(100) tetragonal TiGeO4 surface in I-4m2, #119, 7.4 Å film by HSE → ionization potential 8.4 eV
(11-20) hexagonal LiBC surface in P63/mmc, #194, 8.2 Å film by r²SCAN → ionization potential 4.6 eV
(100) tetragonal Co-Cu compound CoCu surface in P4/nmm, #129, 7.1 Å film by MEAM (force field) → surface energy 1.7 J/m²
(100) tetragonal Sr-Mg-In compound Sr2MgIn2 surface in P4/mbm, #127, 15.8 Å film by vdW-DF2 (remark: doubtful: it includes the strain energy of another functional's geometry) → surface energy 0.5 J/m²